Calculations on vacancy-compensated Sr-doped Pca2₁ HfO2, Sr on 3.12% of cation sites and vacancies on 1.56% of O sites (coherently strained (111) film, +3% biaxial, disorder represented by one Hf31SrO63 quasirandom cell, single ferroelectric domain, 1-axis long, 3-axis parallel to the fluorite-referenced polarization) with r²SCAN+rVV10 (remark: not checked against measurements) yield a C44 of 76 GPa, a C55 of 46 GPa and a C66 of 90 GPa. Calculations on polar orthorhombic (Pca21) HfO2 with V on 3.12% of the cation sites and N on 1.56% of the anion sites (stress-free, one quasi-random Hf31VO63N cell, single domain, axis 1 the long one and 3 along the polarization as counted from fluorite) with DFT-r2SCAN (remark: not checked against measurements) yield a C44 of 93 GPa, a C55 of 84 GPa and a C66 of 129 GPa. Calculations on polar orthorhombic ZrO2 (space group 29) with a cation-site Sn fraction of 6.25% (σ = 0, Zr30Sn2O64 SQS (one configuration), monodomain, direction 1 = longest axis, direction 3 = +P defined from the fluorite structure) with r²SCAN+rVV10 (remark: not checked against measurements) yield a C44 of 87 GPa, a C55 of 82 GPa and a C66 of 123 GPa. With DFT-HSE06, we obtain for polar orthorhombic HfO2 (space group 29) with a cation-site Ti fraction of 12.5% (σ = 0, Hf28Ti4O64 SQS (one configuration), monodomain, direction 1 = longest axis, direction 3 = +P defined from the fluorite structure) (remark: not checked against measurements) a C44 of 90 GPa, a C55 of 61 GPa and a C66 of 117 GPa. With DFT-r2SCAN, we obtain for polar orthorhombic (Pca21) HfO2 with Sm on 18.8% of the cation sites and compensating vacancies on 4.69% of the O sites (stress-free, one quasi-random Hf26Sm6O61 cell, single domain, axis 1 the long one and 3 along the polarization as counted from fluorite) (remark: not checked against measurements; the polar phase is strongly distorted) a C44 of 77 GPa, a C55 of 63 GPa and a C66 of 77 GPa. With DFT (LDA), we obtain for vacancy-compensated Y-doped Pca2₁ ZrO2, Y on 6.25% of cation sites and vacancies on 1.56% of O sites (coherently strained (111) film, +1% biaxial, disorder represented by one Zr30Y2O63 quasirandom cell, single ferroelectric domain, 1-axis long, 3-axis parallel to the fluorite-referenced polarization) (remark: not checked against measurements) a C44 of 77 GPa, a C55 of 71 GPa and a C66 of 106 GPa. With DFT-r2SCAN, we obtain for polar orthorhombic (Pca21) ZrO2 with Sr on 3.12% of the cation sites and compensating vacancies on 1.56% of the O sites ((111) film at -2% biaxial strain, one quasi-random Zr31SrO63 cell, single domain, axis 1 the long one and 3 along the polarization as counted from fluorite) (remark: not checked against measurements) a C44 of 85 GPa, a C55 of 84 GPa and a C66 of 117 GPa. Calculations on Al,Ce-codoped polar orthorhombic (Pca2_1) ZrO2 with Al on 6.25% and Ce on 3.12% of the cation sites and compensating vacancies on 1.56% of the O sites (σ = 0, Zr29Al2CeO63 SQS (one configuration), monodomain, direction 1 = longest axis, direction 3 = +P defined from the fluorite structure) with DFT-r2SCAN (remark: not checked against measurements) yield a C44 of 76 GPa, a C55 of 58 GPa and a C66 of 97 GPa.